Relaxed structures from a DFT study of the aqueous cleavage of the Ge-O bond of Ge(OGeH3)2(OH)-OGeH3 (a cluster model of GeO2) by H3PO4; 3 further explicit waters

They can include metastable forms and fragments. Learned potentials proposed many of the starting structures.

The reactants' complex (4 Ge, 19 H, 11 O and 1 P atoms, singlet), relaxed in B3LYP-D4 in a continuum of water:
35
pbc="F F F"
O 1.991 0.249 -1.123
Ge 0.952 -1.129 -0.754
O 1.404 -1.794 0.826
Ge 0.321 -2.823 1.902
O 1.13 -2.273 -2.068
Ge 0.875 -4.085 -2.097
O -0.737 -0.59 -0.568
Ge -2.118 -0.668 -1.778
O -0.648 3.511 1.917
P 0.098 2.21 1.481
O -1.009 1.094 1.381
O 0.987 1.914 2.731
O 0.872 2.331 0.205
O 2.682 0.021 2.415
O -0.741 3.129 -1.889
O -2.209 4.359 0.05
H -1.134 2.351 -2.314
H -0.398 -1.845 2.841
H 1.305 -3.743 2.632
H -0.641 -3.575 0.974
H -0.637 -4.331 -1.994
H 1.457 -4.492 -3.456
H 1.646 -4.677 -0.909
H -1.692 0.172 -2.991
H -3.283 -0.051 -0.998
H -2.322 -2.148 -2.121
H 1.657 1.047 -0.637
H -0.913 0.438 0.613
H 1.676 1.16 2.603
H 2.274 -0.646 1.805
H 3.468 0.346 1.948
H -1.795 3.921 -0.74
H -0.114 2.767 -1.22
H -1.303 3.869 1.213
H -3.099 3.982 0.12

The products' complex (4 Ge, 19 H, 11 O and 1 P atoms, singlet), relaxed in B3LYP-D4 in a continuum of water:
35
pbc="F F F"
O 3.212 -0.336 -0.251
Ge 1.458 -0.169 -0.062
O 0.757 -1.449 0.915
Ge 0.659 -3.261 0.6
O 0.812 -0.04 -1.694
Ge 1.084 -1.144 -3.148
O -2.562 0.661 -0.315
Ge -2.839 -1.132 -0.597
O -0.043 3.401 1.609
P 0.102 1.925 1.835
O -1.139 1.076 1.839
O 0.899 1.725 3.201
O 1.116 1.393 0.704
O 1.194 -0.88 3.604
O -1.059 1.755 -1.974
O -0.317 3.994 -0.981
H -0.272 1.126 -1.928
H 2.047 -3.702 0.118
H -0.434 -3.474 -0.451
H 0.29 -3.809 1.982
H 1.165 -2.572 -2.599
H -0.154 -0.88 -4.008
H 2.391 -0.671 -3.795
H -2.559 -1.831 0.738
H -1.873 -1.559 -1.708
H -4.307 -1.242 -1.034
H 3.66 -0.561 0.581
H -2.037 0.822 0.528
H 1.013 0.755 3.44
H 1.009 -1.169 2.679
H 0.475 -1.257 4.135
H -0.764 2.665 -1.589
H -1.752 1.327 -1.298
H -0.23 3.837 0.003
H -1.001 4.675 -1.08

An intermediate (4 Ge, 19 H, 11 O and 1 P atoms, singlet), relaxed in B3LYP-D4 in a continuum of water:
35
pbc="F F F"
O 0.94 -1.166 1.324
Ge -0.18 -0.695 -0.004
O -1.476 -1.77 -0.527
Ge -1.604 -2.607 -2.143
O -0.058 0.96 -0.705
Ge -1.499 2.067 -1.021
O -1.458 0.001 1.353
Ge -3.15 -0.646 1.765
O 1.772 0.647 -2.52
P 2.148 -0.871 -2.236
O 2.287 -1.645 -3.491
O 1.08 -1.405 -1.251
O 3.541 -0.86 -1.483
O 3.346 0.023 0.997
O -0.288 1.769 2.849
O 1.694 2.322 1.044
H 0.544 -0.994 2.193
H -0.628 -3.793 -2.155
H -3.07 -3.065 -2.161
H -1.299 -1.58 -3.242
H -1.02 2.899 -2.216
H -2.693 1.166 -1.35
H -1.703 2.905 0.246
H -2.962 -2.121 2.127
H -3.55 0.229 2.958
H -4.003 -0.408 0.52
H 1.058 0.954 -1.881
H -1.077 0.712 1.972
H -0.803 2.579 2.985
H 3.521 -0.498 -0.543
H 4.042 -0.262 1.609
H 0.472 2.034 2.268
H 2.529 -0.482 1.245
H 1.136 1.94 0.333
H 2.412 1.662 1.138

The products' complex (4 Ge, 19 H, 11 O and 1 P atoms, singlet), relaxed in B3LYP-D4 in a continuum of water:
35
pbc="F F F"
O 0.816 0.443 1.538
Ge 1.311 -0.019 -0.08
O 2.58 -1.232 0.049
Ge 4.389 -0.986 -0.192
O 1.762 1.307 -1.127
Ge 2.605 2.883 -0.735
O -1.331 1.983 1.417
Ge -1.657 2.859 -0.157
O -1.464 -1.863 0.804
P -1.18 -1.831 -0.741
O -2.365 -1.539 -1.587
O -0.58 -3.234 -1.069
O -0.049 -0.767 -0.991
O -4.376 0.076 -0.708
O -3.138 -0.065 1.651
O 1.652 -3.768 0.061
H 0.022 1.06 1.513
H 4.814 0.122 0.779
H 4.594 -0.598 -1.661
H 4.958 -2.364 0.161
H 2.041 3.861 -1.772
H 4.106 2.62 -0.921
H 2.248 3.259 0.709
H -3.041 3.518 -0.034
H -0.52 3.882 -0.239
H -1.612 1.833 -1.297
H -2.104 -1.162 1.167
H 0.303 -3.477 -0.6
H 2.058 -2.865 0.119
H -5.216 -0.395 -0.809
H -3.692 -0.521 -1.101
H -3.687 -0.289 2.418
H -3.749 0.019 0.866
H -2.029 1.307 1.589
H 1.53 -4.057 0.979

An intermediate (4 Ge, 19 H, 11 O and 1 P atoms, singlet), relaxed in B3LYP-D4 in a continuum of water:
35
pbc="F F F"
O 0.862 -1.271 1.362
Ge -0.294 -0.707 0.075
O -1.504 -1.796 -0.631
Ge -1.464 -2.566 -2.278
O -0.065 0.949 -0.684
Ge -1.517 2.05 -0.997
O -1.456 -0.008 1.349
Ge -3.101 -0.634 1.763
O 1.699 0.583 -2.555
P 2.127 -0.897 -2.158
O 2.357 -1.726 -3.368
O 1.063 -1.414 -1.178
O 3.507 -0.771 -1.375
O 3.127 0.103 1.131
O -0.161 1.787 2.789
O 1.556 2.153 0.983
H 0.455 -1.096 2.227
H -0.48 -3.744 -2.264
H -2.916 -3.045 -2.453
H -1.089 -1.498 -3.316
H -1.056 2.867 -2.212
H -2.711 1.142 -1.303
H -1.707 2.913 0.254
H -2.997 -2.126 2.126
H -3.521 0.211 2.98
H -4.046 -0.403 0.572
H 0.997 0.906 -1.912
H -0.735 1.124 2.297
H -0.719 2.568 2.932
H 3.434 -0.407 -0.448
H 3.808 -0.033 1.808
H 0.896 2.071 1.798
H 2.369 -0.512 1.339
H 0.998 1.774 0.227
H 2.283 1.455 1.118

An intermediate (4 Ge, 19 H, 11 O and 1 P atoms, singlet), relaxed in B3LYP-D4 in a continuum of water:
35
pbc="F F F"
O 1.958 0.227 -1.165
Ge 0.638 -0.586 -0.262
O 0.952 -1.635 1.153
Ge 1.191 -3.448 0.997
O 0.444 -1.952 -1.447
Ge 0.856 -1.962 -3.203
O -1.062 0.038 -0.425
Ge -2.425 -0.995 -1.117
O 0.322 3.384 1.87
P 0.023 1.865 1.945
O -1.472 1.622 1.53
O 0.199 1.542 3.455
O 0.917 1.024 1.064
O 0.606 -0.943 3.719
O -0.854 2.379 -1.966
O -0.082 4.426 -0.397
H -0.182 2.163 -2.631
H 2.357 -3.714 0.037
H -0.127 -4.087 0.542
H 1.542 -3.836 2.444
H 2.376 -2.168 -3.347
H 0.072 -3.154 -3.778
H 0.407 -0.633 -3.837
H -2.39 -2.352 -0.407
H -2.224 -1.088 -2.632
H -3.66 -0.163 -0.742
H 2.21 1.048 -0.716
H -1.49 0.979 0.737
H 0.339 0.528 3.637
H 0.724 -1.212 2.764
H -0.178 -1.423 4.028
H -0.375 3.685 -0.998
H -0.939 1.562 -1.425
H 0.146 3.833 0.945
H -0.822 5.052 -0.375

An intermediate (4 Ge, 19 H, 11 O and 1 P atoms, singlet), relaxed in B3LYP-D4 in a continuum of water:
35
pbc="F F F"
O -1.275 -1.505 0.051
Ge -0.03 -0.376 -0.592
O 0.86 -0.74 -2.07
Ge 0.769 0.193 -3.635
O 1.37 -1.401 0.379
Ge 2.763 -2.4 -0.337
O 0.41 1.086 0.363
Ge 2.141 1.635 0.691
O -3.555 1.531 -0.569
P -2.227 1.862 -1.366
O -1.36 2.81 -0.433
O -2.585 2.529 -2.64
O -1.424 0.548 -1.517
O -0.839 0.683 2.861
O -3.146 -0.129 1.44
O 0.845 -1.475 2.916
H -0.867 -2.221 0.563
H 2.02 -0.291 -4.381
H -0.526 -0.199 -4.36
H 0.83 1.691 -3.305
H 2.112 -3.425 -1.267
H 3.675 -1.399 -1.045
H 3.392 -3.024 0.915
H 2.578 0.972 2.001
H 1.986 3.156 0.814
H 2.983 1.209 -0.515
H -0.416 0.962 2.021
H -2.549 -0.762 0.967
H -3.44 0.926 0.229
H -1.736 0.412 2.574
H -0.608 2.291 -0.012
H -3.915 -0.642 1.733
H 1.219 -1.478 1.382
H 0.178 -0.743 2.992
H 0.367 -2.285 3.155

A reactant or product on its own (3 Ge, 9 H, 7 O and 1 P atoms, singlet), relaxed in B3LYP-D4 in a continuum of water:
20
pbc="F F F"
O -0.078 3.441 2.061
P 0.253 2.204 1.338
O 1.256 1.341 2.216
O 0.95 2.468 -0.053
O -0.989 1.287 1.043
Ge -1.322 0.063 -0.257
O -2.957 0.334 -0.846
O -1.295 -1.542 0.401
Ge -0.013 -2.332 1.457
O -0.044 0.43 -1.415
Ge 0.893 -0.719 -2.516
H 1.547 0.5 1.818
H 0.754 1.756 -0.73
H -3.05 1.186 -1.307
H -0.039 -3.796 1.009
H -0.48 -2.125 2.903
H 1.318 -1.63 1.153
H -0.16 -1.485 -3.326
H 1.719 -1.624 -1.595
H 1.738 0.245 -3.352
